Calculated properties

compound, space group, case, functional, remark, result
CuPt4, "I4/m, no. 87", -, r²SCAN, -, calculated band gap 0.00 eV
Ca4SeTe3, "Cmmm, no. 65", -, LDA, -, calculated band gap 1.15 eV
MgSe3Zn2, "P3m1, no. 156", -, BEEF-vdW, without LO-TO splitting, highest zone-center phonon 301 cm-1
BN3Zr4, "Pm-3m, no. 221", -, PBEsol, -, density of states within about 0.2 eV of the Fermi level 0.323 states/eV per atom
GeLa2Ni3, "P-6m2, no. 187", -, PBEsol, -, formation energy -0.49 eV/atom
Hf2SnSe6, P-3m1, +0.5% biaxial strain in the (0001) plane, r²SCAN+D3(BJ), -, "energy relative to the unstrained cell 0.575 meV/atom; mean in-plane stress, positive in tension 0.709 GPa"
Ti2PtPdGa2, P-6m2, at 12 GPa, N12, -, lowest optical phonon at the zone centre (negative if imaginary) 66.95 cm⁻¹
Fe2NiPt5, "I4/mmm, no. 139", -, HISS, -, volume 14.4 Å³/atom